{"formula": "substitutional Zn on the Ti site in amorphous TiSi", "case": "mean over sites", "xc": "RPBE on r²SCAN geometries", "remark": "not checked against measurements; a learned potential made the glass; some hops differ from the host atom's; only 1 site gave a value; sites were chosen for an easy hop of the host's atom", "binding energy of the solute–V_Ti pair at neighbouring sites (positive = bound) [eV]": -0.25, "difference in vacancy-mediated diffusion activation energy from Ti self-diffusion, taken as barrier difference less vacancy binding energy [eV]": -0.32}